Computed values

When CaHgC4N4S4 (No. 82) is calculated with DFT (r2SCAN) (remark: doubtful: two programs disagree under PBEsol), the c-axis length is 4.003 Å.